Task: estimate the rev-vdW-DF2 result for the reaction Cu(acac)* → Cu* + acac* on Al/Cu-terminated η2-CuAl(001) (axes b < c < a) (acac: acetylacetonate) (remark: this method missed its lab check).
Answer: activation barrier from the adsorbed reactant 0.61 eV